Simulation summary

At the DD-PBE0 on HSE06 geometries level, a nearest-neighbor Ge_{Ga}–V_{Ga} pair in gallium(III) nitride (GaN) (charge 0, spin 1, about C1 symmetry, nucleus: Ga with 4 N at 1.92 to 1.95 Å, 1.92 Å from the atom with the most spin, the lower in isotropic coupling's size of 2 such) (remark: the isotropic part lacks core polarization) shows an A_iso(⁶⁹Ga) of -48.9 MHz and a ⁶⁹Ga anisotropic hyperfine parameter b (A∥ = a + 2b) of 0.44 MHz.